Simulation summary

[TASK] Si on Ga's site near the interface of Si3N4 on the polar faces of GaN, 5.9 Å into the GaN from interface 1, the Ga face, (0001), of GaN against Si3N4, at a site bonded to 4 N (remark: one site in one model; shallow levels aren't counted): stable charge from the valence band maximum to the conduction band minimum of GaN = 1 e
[HISS] N dangling bond (backed by three Ga) with O in place of the N near the interface of Al2SiO5 on GaN(0001), 1.2 Å into the GaN from interface 2, the N face, (000-1), of GaN against Al2SiO5 (remark: one site in one model; shallow levels aren't counted): stable charge from the valence band maximum to the conduction band minimum of GaN = 0.00 e
[HISS] an N dangling bond (backed by three Ga) with O in place of the N near the interface of SiO2 on the polar faces of GaN, 1.0 Å into the GaN from interface 2, the N face, (000-1), of GaN against SiO2 (remark: one site in one model; shallow levels aren't counted): stable charge from the valence band maximum to the conduction band minimum of GaN = 0.00 e
[DFT-r2SCAN] V_N near the interface of coherently strained Al0.25Ga0.75N on GaN(0001), 0.9 Å into the GaN from interface 2, the N face, (000-1), of GaN against Al0.25Ga0.75N, at a site bonded to 1 Al + 3 Ga (remark: one site in one model; shallow levels aren't counted): stable charge from the valence band maximum to the conduction band minimum of GaN = 1 e
[DFT-r2SCAN] oxygen vacancy near the interface of (0001)-oriented GaN with Al2O3, 3.8 Å into the amorphous Al2O3 from interface 2, the N face, (000-1), of GaN against Al2O3, at a site bonded to 4 Al (remark: one site in one model; shallow levels aren't counted; a lower structure may be missing): stable charge from the valence band maximum to the conduction band minimum of GaN = 2 e